Computed values

| crystal | space group | case | theory | result | lab value |
|---|---|---|---|---|---|
| alpha-quartz SiO2 | No. 152 | -1% biaxial strain in the (0001) plane | DFT-PBEsol | lattice constant a 4.909 Å; lattice constant c 5.464 Å; density 2.625 g/cm³; mean distance to the nearest neighbour 1.620 Å; shortest distance from O to its first shell of neighbours 1.620 Å; longest distance from O to its first shell of neighbours 1.625 Å | unstrained SiO2 (quartz, P3121): a = 4.91, c = 5.394 Å; unstrained SiO2 (α-quartz, P3121): density 2.6 g/cm³ (single crystal) |
| Pb7SnS4Se4 | No. 65 | -0.5% biaxial strain in the (100) plane | DFT-PBEsol | lattice constant a 8.487 Å; lattice constant b 16.81 Å; lattice constant c 5.980 Å; density 7.838 g/cm³; mean distance to the nearest neighbour 2.967 Å; shortest distance from Pb to its first shell of neighbours 2.977 Å | - |
| GeSi2O6 | No. 21 | +3.6% biaxial strain in the (100) plane | DFT-PBEsol | lattice constant a 4.962 Å; lattice constant b 9.375 Å; lattice constant c 5.873 Å; density 2.733 g/cm³; mean distance to the nearest neighbour 1.642 Å; shortest distance from Ge to its first shell of neighbours 1.747 Å | - |
| sodium potassium sulfide (Na2KS3) | No. 38 | - | DFT-PBE | lattice constant a 5.642 Å; lattice constant b 13.71 Å; lattice constant c 8.013 Å; density 1.942 g/cm³; mean distance to the nearest neighbour 2.563 Å; shortest distance from S to its first shell of neighbours 2.138 Å | - |